First-principles data

formula & symmetry & case & theory & remark & result \\
\hline
monoclinic ordered CuInSe0.5S1.5 & C2, No. 5 & Sn incorporated on the In sublattice & r²SCAN with HSE06 band edges & - & donor level (1+/0) above Ev 1.05 eV; donor level (1+/0) below Ec 0.03 eV \\
MgZn3S4 & P-43m & Zn on S's site & DFT-HSE06 & - & acceptor level (0/1−) above Ev 3.21 eV; acceptor level (0/1−) below Ec 0.36 eV \\
ε-Ag2V4O11 & C2/m & interstitial H & DFT-HSE06 & - & donor level (1+/0) above Ev 1.87 eV; donor level (1+/0) below Ec 0.03 eV \\
TiFeRuSi & F-43m & Ga on Si's site & r²SCAN with HSE06 band edges & - & acceptor level (0/1−) above Ev 0.00 eV; acceptor level (0/1−) below Ec 1.37 eV \\
tetragonal K1 Na1 Nd1 O5 Ta1 & P4/nmm, No. 129 & vacancy on the Na sublattice & DD-RSH-CAM & 4f levels left out & triple donor level (3+/2+) above Ev 1.72 eV; triple donor level (3+/2+) below Ec 5.09 eV \\
tetragonal CZTSe & I-42m, No. 121 & Zn antisite on the Cu site & DFT-HSE06 & - & donor level (1+/0) above Ev 0.60 eV; donor level (1+/0) below Ec 0.01 eV \\
zinc-blende GaAs & F-43m & N on As's site next to a vacancy of As & DFT-r2SCAN & N_As–v_As can rearrange into a lower defect & transition level (3+/1+) above Ev -0.15 eV; transition level (1+/1−) above Ev 0.53 eV \\
tetragonal ordered AgIn0.5Ga0.5Te2 & I-4, No. 82 & F incorporated on the Te sublattice & DFT-HSE06 & - & transition level (1+/1−) above Ev 0.71 eV; transition level (1+/1−) below Ec 0.43 eV \\
triclinic F7 P1 Sn1 & P1, No. 1 & S incorporated on the F sublattice, position 1a, x/a = 0.03, y/b = 0.95, z/c = 0.43 & r²SCAN+rVV10 with HSE06 band edges & further charges may be stable & triple donor level (3+/2+) above Ev 1.08 eV; triple donor level (3+/2+) below Ec 5.16 eV; double donor level (2+/1+) above Ev 1.47 eV; double donor level (2+/1+) below Ec 4.77 eV; donor level (1+/0) above Ev 1.84 eV; donor level (1+/0) below Ec 4.40 eV \\
tetragonal F1 Na5 Nd4 O16 Si4 & I-4, No. 82 & vacancy on the F sublattice & DD-RSH-CAM & further charges may be stable; 4f levels left out & donor level (1+/0) above Ev 6.38 eV; donor level (1+/0) below Ec 2.06 eV; acceptor level (0/1−) above Ev 7.18 eV; acceptor level (0/1−) below Ec 1.26 eV \\
tetragonal praseodymium oxybromide & P4/nmm, No. 129 & S incorporated on the Br sublattice & DFT-HSE06 & 4f levels left out & acceptor level (0/1−) above Ev 1.87 eV; acceptor level (0/1−) below Ec 3.66 eV \\
benitoite-type KMgP3O9 & - & K interstitial & DFT-HSE06 & further charges may be stable & donor level (1+/0) above Ev 5.97 eV; donor level (1+/0) below Ec 1.05 eV \\
tetragonal hafnium silicate & I41/amd, No. 141 & Y–F complex (Y_{Hf}–F_{O}) & DFT-HSE06 & the host may rearrange around F_O–Y_Hf(-2) & transition level (0/2−) above Ev 5.84 eV; transition level (0/2−) below Ec 1.40 eV \\
Cu6SnWS8 & F-43m & Sb on Sn's site & r²SCAN with HSE06 band edges & - & donor level (1+/0) above Ev 0.98 eV; donor level (1+/0) below Ec 0.62 eV; acceptor level (0/1−) above Ev 1.42 eV; acceptor level (0/1−) below Ec 0.19 eV \\
orthorhombic I4 Na2 Pb1 & Cmmm, No. 65 & O incorporated on the I sublattice, 4g (0.24, 0, 0) & r²SCAN+rVV10 with HSE06 band edges & further charges may be stable & acceptor level (0/1−) above Ev 0.81 eV; acceptor level (0/1−) below Ec 2.75 eV \\
Rb2NaHoF6 & I4/m & interstitial H & r²SCAN with HSE06 band edges & 4f levels left out & transition level (1+/1−) above Ev 6.16 eV; transition level (1+/1−) below Ec 2.73 eV \\
monoclinic zirconia & P21/c, No. 14 & Si–Nb complex (Si_{Zr}–Nb_{Zr}) & DFT-r2SCAN & - & double donor level (2+/1+) above Ev -0.01 eV; donor level (1+/0) above Ev 3.47 eV; acceptor level (0/1−) above Ev 3.74 eV \\
cubic ordered Mg0.75Hg0.25Se & P-43m, No. 215 & Hg antisite on the Mg site & r²SCAN+rVV10 with HSE06 band edges & further charges may be stable & transition level (2+/0) above Ev 0.13 eV; transition level (2+/0) below Ec 2.20 eV \\
chalcopyrite zinc tin nitride & I-42d, No. 122 & Sb incorporated on the Sn sublattice & DD-RSH-CAM & - & donor level (1+/0) above Ev 1.25 eV; donor level (1+/0) below Ec 0.00 eV \\
rhombohedral cesium hexafluorobismuthate & R-3, No. 148 & vacancy on the F sublattice & r²SCAN with HSE06 band edges & - & donor level (1+/0) above Ev 2.91 eV; donor level (1+/0) below Ec 2.49 eV; acceptor level (0/1−) above Ev 4.50 eV; acceptor level (0/1−) below Ec 0.90 eV \\
black P & Cmce & S on P's site & r²SCAN+rVV10 with HSE06 band edges & - & donor level (1+/0) above Ev 0.01 eV; donor level (1+/0) below Ec 0.40 eV; acceptor level (0/1−) above Ev 0.40 eV; acceptor level (0/1−) below Ec 0.01 eV \\
monoclinic hafnium oxide & - & Ca–Ba complex (Ca_{Hf}–Ba_{Hf}) & PBE0 & the host may rearrange around Ba_Hf–Ca_Hf(0); the host may rearrange around Ba_Hf–Ca_Hf(-2) & transition level (0/2−) above Ev 1.95 eV \\
wurtzite indium antimonide & - & In interstitial & DFT-HSE06 & further charges may be stable & donor level (1+/0) above Ev 0.37 eV; donor level (1+/0) below Ec 0.00 eV \\
Bi3O2S3 & I4/mmm & Cl on O's site & r²SCAN+rVV10 with HSE06 band edges & further charges may be stable & donor level (1+/0) above Ev 0.84 eV; donor level (1+/0) below Ec 0.00 eV \\